Computed values

Task: estimate the r2SCAN+U result for the ordered inverse spinel TiMn2O4 (110) surface (top layer half a layer of Mn, then O).
Answer: tensile surface stress averaged over directions 0.3 N/m

Q: What does r²SCAN give for the beta-Fe2O5P (110) surface (I41/amd) (top layer half a layer of Fe2O4, then OP, Fe2O4 and OP, pattern: 2 of 2 that end so)?
A: The tensile surface stress averaged over directions is 0.2 N/m.

Task: estimate the r²SCAN result for the AlCdCuS3 (010) surface (Cm) (top layer AlCdCuS3, then AlCdCuS3).
Answer: tensile surface stress averaged over directions 0.3 N/m

Task: estimate the r2SCAN+rVV10 result for the C6H5Br3Se (021) surface (C2/c) (top layer H (out of HBr), then half a layer of C2H2Br2, H, C, C, Br (out of HBr) and H).
Answer: tensile surface stress averaged over directions 0.0 N/m